1. trigonal RhGe<sub>4</sub> [P3<sub>1</sub>21, No. 152]: BEEF-vdW average volume per atom 18.3 Å^3/atom
2. rhombohedral SnC<sub>14</sub>Si [R3m, No. 160]: PBEsol average volume per atom 7.3 Å^3/atom